## hafnium titanium silicide HfTi₃Si₄ (space group Pmmm), under biaxial strain of +1% in the (010) plane
GGA-PBEsol results
average volume per atom: 14.9 Å³ per atom

## BaFe₃Pb₆ intermetallic (space group Cmcm)
GGA-PBE results
theoretical k-mesh bandgap (can be wider than the actual bandgap, values under 0.1 eV given as 0): 0.00 eV

## cadmium zinc oxide CdZnO₂ (space group P3m1), -1% [0001] uniaxial strain
GGA-PBEsol results
remark: without LO-TO splitting
maximum zone-center phonon frequency (no LO-TO splitting): 549 cm⁻¹

## Ge4SSe3 (space group Pm)
LDA results
effective mass of electrons: 0.23 m₀

## Co₁₅Al₄ intermetallic (space group P4/mmm)
SevenNet-l3i5 (machine-learned potential) results
lowest zone-center optical phonon frequency (negative if imaginary): 61.61 cm⁻¹

## indium gallium selenide In₃GaSe₄ (space group P3m1)
PET-MAD-S 1.6+D3(BJ) (machine-learned potential) results
elastic modulus C44: 8.92 GPa

## Al₂AsSb (space group P3m1), at the lattice parameters of Ga₂AsSb
PBE+D3 results
remark: without LO-TO splitting
maximum zone-center phonon frequency (no LO-TO splitting): 352 cm⁻¹

## cesium sodium fluoride CsNaF₂ (space group R3̄m), +1.5% biaxial (0001) strain at constant perpendicular cell length
GGA-PBEsol results
theoretical bandgap: 5.22 eV